DFT results

When the solution-phase equilibrium CH2N5⁻ + [Zn(H2O)6]²⁺ ⇌ [Zn(CH2N5)(H2O)5]⁺ + H2O (solvent: water) (ligand, in any protonation state: 5-aminotetrazolate) is calculated with DLPNO-CCSD(T)/CBS//B3LYP-D4 plus ωB97M-V/SMD solvation with no outer waters (remark: the same calculation in ωB97M-V/SMD missed its lab check; the method's mean absolute error on like measurements is 9.5 log units), the log stability constant (log₁₀ K) at 25 °C is 4.4. We ran HSE06 (partly with r²SCAN force constants) + T-matrix and Boltzmann transport on P incorporated on the Ga sublattice (P_Ga) in zinc-blende GaAs (defect conc. 1E20/cm³, charge 0) (remark: the same calculation in r2SCAN missed its lab check; from a small supercell, whose images affect the defect strongly; the force constants are rough) and found that its average phonon-defect scattering rate at 0.5 THz due to force-constant changes only is 1.3 ns⁻¹, its average phonon-defect scattering rate at 1 THz due to force-constant changes only is 65 ns⁻¹, its average phonon-defect scattering rate at 1.5 THz due to force-constant changes only is 290 ns⁻¹, its average phonon-defect scattering rate at 2 THz due to force-constant changes only is 110 ns⁻¹, its average phonon-defect scattering rate at 3 THz due to force-constant changes only is 46 ns⁻¹ and its average phonon-defect scattering rate at 4 THz due to force-constant changes only is 28 ns⁻¹. We ran rev-vdW-DF2 on the band of the bend of OH bonded to Ru and Si (one mode per cell) at the reacting site after the step O-H* + RuCp2 → O-Ru(C5H5)* + CpH on (101)-oriented alpha-cristobalite SiO2 with 4.9 Q3 Si-OH surface sites per nm² (supercell cross-section 1.6 nm²) (remark: not checked against measurements; the product may have lower forms) and found that its infrared intensity I⊥ (per cell, field perpendicular to the surface plane) is 0.3 km/mol. We ran ωB97M-V//ωB97X-D3(BJ) on the gas-phase dissociative electron attachment e⁻ + NbOF2 → NbF2 + O⁻ (remark: not checked against measurements) and found that its Eth (thermochemical, 0 K) is 5.66 eV. When the transition state of the gas-phase reaction WCl5 + cyclo[NHSiH2NHSiH2] → W(cyclo[NSiH2NHSiH2])Cl4 + HCl (doublet path; second reactant: a molecular model of a silazane ring of two Si; surface modeled: silicon nitride) is calculated with ωB97X-D3(BJ), the forming H–Cl bond length is 1.43 Å and the Mayer's bond order for the nascent hydrogen-chlorine bond is 0.68. We ran HSE06 on a missing Ga atom (V_Ga) in InGaZnO4 in P2/m, monoclinic (no cation disorder, lowest-energy defect geometry at each charge) (remark: not checked against measurements) and found that its change in charged-state formation energy at EF = VBM, q = -3, hydrostatic ΔV/V = -1.5% is 66 meV, its change in charged-state formation energy at EF = VBM, q = -3, hydrostatic ΔV/V = +1.5% is -101 meV, its formation enthalpy change of the defect in charge state -3 with -2% equibiaxial strain in the (001) plane, Fermi energy at the valence-band edge is 482 meV, its formation enthalpy change of the defect in charge state -3 with +2% equibiaxial strain in the (001) plane, Fermi energy at the valence-band edge is -607 meV, its strain-induced shift in formation energy for charge state q = -3 with EF at the valence band maximum, uniaxial stress along [100], ε = -1% is 45 meV and its strain-induced shift in formation energy for charge state q = -3 with EF at the valence band maximum, uniaxial stress along [100], ε = +1% is -55 meV. When the reaction CHCHO* → C2H2* + O* on Mo(111) is calculated with rev-vdW-DF2 (remark: not checked against measurements), the ΔrE for separately adsorbed species is -1.26 eV. When the gas-phase reaction Ta(NtBu)H(NEtMe)2 → Ta(NtBu)(NEtMe) + HNEtMe is calculated with transition-state theory on CCSD(T)//PBE0-D3(BJ) (remark: not checked against measurements; the saddle lies below the separated products), the log10[k∞(200 °C)/s⁻¹] is -15.9, the log10[k∞(300 °C)/s⁻¹] is -9.7 and the log10[k∞(400 °C)/s⁻¹] is -5.5. We ran LAK on r²SCAN geometries on an O atom (bonded to 2 In and 2 Ga; 3.65 Å from the defect) at an O vacancy holding two H (charge +2; as one H on metal and a hydroxyl; the missing O was bonded to 4 In; nearest metals In at 2.1 Å, In at 2.2 Å, In at 2.3 Å, In at 2.6 Å and In at 3.6 Å) in In-Ga-O in the amorphous phase (In:Ga at. ratio 2:1) (remark: such values missed their lab check; a learned potential made the glass) and found that its ¹⁷O C_Q is -2.34 MHz. We ran binary-encounter-Bethe (BEB) theory on Hartree-Fock orbitals with an ωB97M-V threshold on gaseous SiMe2(nPr) (name: dimethyl(propyl)silicon) (remark: not checked against measurements) and found that its peak value of the total electron ionisation cross-section Q_ion is 17.6 Å² and its incident electron energy at maximum ionization cross section is 70 eV. We ran optB88-vdW//rev-vdW-DF2 on SiCl2CH3(ads) on CoSi2(111) with Si termination (remark: the same calculation in rev-vdW-DF2 missed its lab check) and found that its ΔEf [CH4(g)/SiH4(g)/HCl(g)/H2(g) reference] is -2.53 eV. When the reactant complex of the gas-phase reaction HfCpCl3 + SiH3NHSiH3 → Hf(N(SiH3)2)Cl3 + CpH (singlet; second reactant: a molecular model of an imide bridge; surface modeled: silicon nitride) is calculated with r²SCAN-D4//ωB97X-D3(BJ) (remark: not checked against measurements), the enthalpy change from the free reactants at 298 K is -22.6 kJ mol⁻¹. When the reaction MoO(NH3)Cl3* → MoO(NH3)Cl2* + Cl* on Mo/N-terminated β-Mo2N(001) is calculated with r²SCAN+rVV10//rev-vdW-DF2 (remark: the same calculation in rev-vdW-DF2 missed its lab check), the reaction barrier measured from the adsorbed reactant is 0.55 eV. When a surface O atom (bonded to 2 Zr, and to C of the adsorbate; 0.1 Å above the adsorbate-free surface's top heavy atom) beside intact adsorbed Mo(CO)6 on bare monoclinic ZrO2(-111) (coverage 0.75 per nm²) is calculated with HSE06 ΔSCF on r²SCAN+rVV10 geometries (remark: its lab check passed, but had no case like this), the EB(O 1s) (adsorbate-free surface E_vac = 0, calibrated to one experimental line) is 536.44 eV and the O 1s core-level shift with respect to the substrate line is 1.26 eV. We ran rev-vdW-DF2 on an isolated Cu adatom on the bare MgO(100) surface (remark: the same calculation in r2SCAN+rVV10 missed its lab check on barriers) and found that its Ea for hopping along the fast-diffusion direction is 0.474 eV. When the reaction Ni(CH2CHCH2)(Cp)* → Ni(CH2CHCH2)* + (Cp)* on Ni/Si-terminated NiSi(111) precovered with 2.6 Si per nm² (cell cross-section 1.16 nm^2) is calculated with rev-vdW-DF2 (remark: this method missed its lab check on clean surfaces' barriers; the clean surface was searched harder than the layer; DFT didn't follow the whole path; the clean surface's value is doubtful; it binds differently on the clean surface), the transition-state energy relative to that on the clean surface, both referenced to the gas phase is 0.59 eV. When the reaction BH3(g) → BH2* + H* (dissociative adsorption) at the two atoms of one dimer (bare Si and bare Si) on clean Si(001)-2×1 having a lone antimony atom in the subsurface position just under the site (periodic surface cell, 2.36 nm²) is calculated with r²SCAN+rVV10 (remark: this method missed its lab check on barriers; a barrierless path may exist), the activation energy from the adsorbed state is 0.09 eV, the transition-state energy relative to the separated reactants is -1.95 eV and the reverse barrier is 0.02 eV. We ran RPBE//rev-vdW-DF2 on transfer of CH2CHCHCH2 from adsorbed Rh(CH2CHCHCH2) to the Rh(211) surface, leaving a Rh adatom (remark: this method puts whole depositions too far uphill) and found that its ΔrE for separately adsorbed species is -0.06 eV. We ran PBEsol on AlN with 4.17% cation-site B doping in the layered-hexagonal (h-BN-type) phase, layers held planar (Al46B2N48 SQS supercell, one configuration, coherent with wurtzite (0001) at -2% biaxial strain) (remark: not checked against measurements) and found that its total energy relative to the wurtzite-structure film is 542.1 meV per formula unit. We ran RPBE//rev-vdW-DF2 on the elementary step CH3CC* → CH2CC* + H* on the Si-terminated (011) surface of IrSi (axes b < a < c) (remark: not checked against measurements) and found that its ΔrE for separately adsorbed species is 0.52 eV. We ran ωB97M-V//ωB97X-D3(BJ) on gaseous ZrMeCl (name: chloro(methyl)zirconium) and found that its Zr 5s AO contribution to the excess-electron MO (optimized anion) is 60 %, its Zr 4d AO contribution to the excess-electron MO (optimized anion) is 31 %, its excess-electron MO fraction outside the free atoms' occupied AO shells (optimized anion) is 7 % and its root-mean-square orbital radius r_rms of the excess electron (relaxed anion) is 2.4 Å. We ran r²SCAN-D4//ωB97X-D3(BJ) on the gas-phase ion-pair formation e⁻ + MoF5(NHMe) → MoF4(NHMe)⁺ + F⁻ + e⁻ (remark: not checked against measurements) and found that its Eth (thermochemical, 0 K) is 9.16 eV. When cleavage of bromine from surface-bound AlBr2I, with AlBrI and Br both staying adsorbed, on Al3Ti(110) terminated by aluminum is calculated with RPBE//rev-vdW-DF2 (remark: this method puts whole depositions too far uphill), the ΔrE for separately adsorbed species is -0.04 eV. When gaseous BiI⁻ (doublet, anion of: bismuth monoiodide) is calculated with ωB97M-V//ωB97X-D3(BJ) (remark: a ground state's spin is unsure), the ΔEel(doublet → quartet) is 0.17 eV. We ran ωB97X-D3(BJ) on gaseous RuF(CO)⁺ (triplet, cation of: carbonylfluororuthenium) (remark: a ground state's spin is unsure) and found that its q_Hirshfeld(Ru) is 0.96 e, its q_Hirshfeld(F) is -0.17 e, its Hirshfeld (stockholder) charge of bound CO is 0.21 e, its Hirshfeld Nα − Nβ for the Ru atom is 1.85, its Hirshfeld Nα − Nβ for the F atom is 0.15 and its Hirshfeld spin population on the carbonyl ligand is 0.00. When the mean line of the regular As atoms inside the AlAs in a stack of AlAs grown pseudomorphically on GaAs(001) is calculated with PBEsol on HSE06 geometries (remark: one small model of the interface), the standard deviation of the initial-state As 3d core-level shift across atoms is 0.00 eV. We ran r²SCAN+rVV10 on benzotriazole adsorbed on bare Ge(100), with buckled dimers (p(2×2)) (coverage 0.78 per nm², intact) and found that its deformation energy of the surface is 0.14 eV, its ΔE_def of the adsorbate is 0.10 eV, its adsorbate-surface interaction energy relative to the deformed fragments is -1.70 eV and its ΔEc,nl on adsorption (nonlocal dispersion term) is -0.36 eV. We ran B3LYP-D4/C-PCM on silicon–hydrogen bond hydrolysis by liquid water for silicon modeled as a Si(SiH3)2(OH)-H cluster (associative pathway in pure water, 3 extra explicit H2O) (remark: this method missed its lab check) and found that its rise in G at 25 °C evaluated between the same two points as the ωB97M-V barrier is 110.4 kJ mol⁻¹. When Ga0.75Sc0.25N (wurtzite), Al content 16.7% of cation sites (zero external stress, random alloy modelled by one Ga28Sc12Al8N48 SQS) is calculated with PBEsol (remark: not checked against measurements), the static dielectric constant perpendicular to c at fixed strain is 10.67 and the static dielectric constant along c at fixed strain is 13.12. We ran r²SCAN on r²SCAN+rVV10 geometries on a C atom (bonded to 2 H, O and C; one of 5 alike) of gaseous pentaethoxotantalum (Ta(OEt)5) (isolated molecule) and found that its ground-state QTAIM charge of C is 0.54 e, its final-state partial charge on C from Bader analysis, including the charge of the core hole is -0.51 e and its difference between the highest and lowest initial-state C 1s shifts of like atoms is 0.06 eV. When the perovskite modification of SrSnO3 (Pnma phase, (110) film biaxially strained by +2%) is calculated with DD-PBE0 on r²SCAN+rVV10 geometries (remark: not checked against measurements), the computed energy band gap is 3.82 eV. We ran r²SCAN+rVV10 on dicarbonyl(cyclopentadienyl)(ethyl)ruthenium adsorbed on a full inhibitor layer of butanethiol (bound by BuSH → C4H9S* + ½ H2; 5.7 per nm²), less one molecule per cell, on bare Ru(0001) (1.57 nm² cell) and found that its minimum distance between hydrogen atoms of the molecule and hydrogen atoms of the inhibitors is 2.20 Å, its height of the precursor's Ru relative to the undisturbed layer's topmost non-H atom is 1.8 Å and its net Bader charge on the adsorbed molecule is -0.01 e.